Simulation summary

Within DFT-r2SCAN, MgCuP (P63mc) (remark: without LO-TO splitting) is found to have a top zone-centre optical mode of 323 cm^-1.